DFT results

When Li2O in Pnma (-1.5% biaxial strain in the (100) plane) is calculated with GGA-PBEsol, the effective mass of electrons is 0.80 mₑ.
When Ba2ZrTiO6 in P4/mmm is calculated with GGA-PBEsol (remark: doubtful), the effective mass of electrons is 0.67 mₑ.
We ran PBEsol+D3(BJ) on tetragonal CuSrSF in P4/nmm, No. 129 and found that its effective mass of electrons is 0.33 mₑ.
When epsilon-Bi2O3 in Pccn is calculated with r²SCAN, the effective mass of electrons is 0.60 mₑ.
We ran TASK on triclinic ordered Al₀.₅Ga₀.₅PTe₂Se₂ in P1, No. 1 (ε_[100] = -0.5%, uniaxial) and found that its effective mass of electrons is 0.69 mₑ.
We ran r²SCAN on trigonal BiCaPO₆ in P312, No. 149 and found that its effective mass of electrons is 0.50 mₑ.
When trigonal ordered SnS₁.₅Se₀.₅ in P3m1, No. 156 (+3% equibiaxial strain in (0001)) is calculated with r2SCAN+rVV10, the effective mass of electrons is 0.39 mₑ.
When Al5P2AsSb2 in Imm2 is calculated with TASK, the effective mass of electrons is 0.52 mₑ.
We ran mBJ on orthorhombic zinc silicon nitride in Pna2₁, No. 33 and found that its effective mass of electrons is 0.37 mₑ.
When trigonal FeBaSeO₆ in P312, No. 149 is calculated with r²SCAN (remark: doubtful), the effective mass of electrons is 5.48 mₑ.
When monoclinic AgCNS is calculated with r²SCAN, the effective mass of electrons is 0.69 mₑ.
When orthorhombic Ga₂BPAs₂ in Imm2, No. 44 (biaxially strained by +3% in the (001) plane, cell otherwise fixed) is calculated with r2SCAN+D3(BJ), the effective mass of electrons is 0.29 mₑ.
We ran r²SCAN on triclinic Pb₃MgTeS₂Se in P1, No. 1 (P = 0.5 GPa) and found that its effective mass of electrons is 0.28 mₑ.
We ran r2SCAN+D3(BJ) on BaIn2O4 in R-3m (+1.8% shear strain between [1-100] and [11-20]) and found that its effective mass of electrons is 0.41 mₑ.
When rhombohedral H₄SnNI₃ in R3, No. 146 is calculated with LAK, the effective mass of electrons is 0.66 mₑ.
When rhombohedral ScSiO in R3̄m, No. 166 is calculated with HSE, the effective mass of electrons is 0.78 mₑ.
When monoclinic InSc₄YN₆ in P2/m, No. 10 is calculated with GGA-PBEsol, the effective mass of electrons is 0.24 mₑ.
When Sb2Si3S9 in P63/m is calculated with GLLB-SC, the effective mass of electrons is 0.84 mₑ.
When triclinic CdAg₂Br₂I₂ in P1, No. 1 is calculated with r2SCAN+SOC, the effective mass of electrons is 0.28 mₑ.
When C10H24As2O4 in C2/m is calculated with LDA (remark: doubtful), the effective mass of electrons is 1.73 mₑ.
We ran GLLB-SC on rhombohedral GaTlF₆ in R3̄, No. 148 (-1.5% equibiaxial strain in (0001)) and found that its effective mass of electrons is 0.69 mₑ.
We ran mBJ on KAlTe2 in P42/m (-1.5% biaxial strain in the (001) plane) and found that its effective mass of electrons is 1.07 mₑ.
We ran GGA-PBEsol on tetragonal CuK₅O₂Te in P4/mmm, No. 123 and found that its effective mass of electrons is 0.57 mₑ.
When monoclinic LiLuSSe in C2/m, No. 12 is calculated with AM05, the effective mass of electrons is 0.56 mₑ.